Calculated properties

Measurements on KTcO4 (I41/a) find a formation enthalpy of -1035.1 kJ/mol (298 K).
Task: estimate the r2SCAN result for scheelite-type KTcO4 (I41/a) (no spin).
Answer: formation enthalpy -1.85 eV per atom

Q: What does rev-vdW-DF2 give for CaBi2Te2S2 (R-3m)?
A: The formation enthalpy is -0.85 eV per atom.

Task: estimate the r2SCAN result for Lu3GaC (Pm-3m).
Answer: formation enthalpy -0.64 eV per atom

Task: estimate the PBE result for Tl4CsF5 (P4/n).
Answer: formation enthalpy -1.91 eV per atom

Q: What does r2SCAN give for ZrCu2Rb2S4 (P4_2/mcm)?
A: The formation enthalpy is -1.24 eV per atom.

Task: estimate the r2SCAN+rVV10 result for ZrSc2As2Se2 (P2/c).
Answer: formation enthalpy -1.57 eV per atom

Task: estimate the r2SCAN result for Sn3CdAu (R-3m).
Answer: formation enthalpy -0.07 eV per atom

Task: estimate the r2SCAN result for CaC2O5 (R-3c).
Answer: formation enthalpy -1.62 eV per atom

Task: estimate the r2SCAN+rVV10 result for potassium tetrafluoroferrate(III) (KFeF4) (Cmcm).
Answer: formation enthalpy -2.85 eV per atom

Task: estimate the r2SCAN result for LuNiGe2 (Cmcm).
Answer: formation enthalpy -0.63 eV per atom

Task: estimate the r2SCAN+rVV10 result for cubic double perovskite barium yttrium ruthenate.
Answer: formation enthalpy -2.82 eV per atom

Q: What does r2SCAN+rVV10 give for ZrLi2I6 (P-31m)?
A: The formation enthalpy is -1.16 eV per atom.

Task: estimate the PBE result for ZnCuLaAs2 (P3m1).
Answer: formation enthalpy -0.72 eV per atom

Q: What does r2SCAN give for PuNi2Si2 (I4/mmm)?
A: The formation enthalpy is -0.74 eV per atom.

Task: estimate the r2SCAN+rVV10 result for SbAsP2Se6 (P1).
Answer: formation enthalpy -0.12 eV per atom

Task: estimate the r2SCAN+U result for Co4O9P2Cl (Cc).
Answer: formation enthalpy -1.82 eV per atom

Task: estimate the r2SCAN result for Mg6Sn2Si (Immm).
Answer: formation enthalpy -0.23 eV per atom

Task: estimate the r2SCAN+rVV10 result for RbBe2CN3 (C2).
Answer: formation enthalpy -0.83 eV per atom

Task: estimate the PBEsol result for Mg9Ni4Al2O16 (P4/mmm).
Answer: formation enthalpy -2.28 eV per atom

Task: estimate the PBE result for PdLaAsO (P4/nmm).
Answer: formation enthalpy -1.90 eV per atom

Task: estimate the r2SCAN+U result for CrCoF6 (I4/m).
Answer: formation enthalpy -2.56 eV per atom

Task: estimate the r2SCAN+rVV10 result for TiNaF4 (P2_1/c).
Answer: formation enthalpy -3.50 eV per atom

Task: estimate the r2SCAN result for NiCo2FeSe4 (I-42m).
Answer: formation enthalpy -0.29 eV per atom

Q: What does r2SCAN+rVV10 give for cesium copper trichloride (CsCuCl3) (I4/mcm)?
A: The formation enthalpy is -1.47 eV per atom.